Computed values

r2SCAN meta-GGA run on FeAg [P4/mmm] finished: density of states N(E) averaged over approximately E_F ± 0.4 eV = 0.654 states/eV per atom, spin polarization around the Fermi energy = -61.52 %, maximum spin magnetic moment on a single atom = 3.045 μ_B
DFT (PBEsol) run on RuRh2Al3 [P-3m1] finished: density of states N(E) averaged over approximately E_F ± 0.4 eV = 0.208 states/eV per atom, modulus of rigidity (Hill average) = 127.2 GPa, VRH Young's modulus = 319.3 GPa, max. Γ phonon freq. (computed cell) = 335.7 cm⁻¹, ΔH_mix relative to RuAl (Pm-3m) and RhAl (Pm-3m) = -52.16 meV/atom, VRH Poisson's ratio = 0.255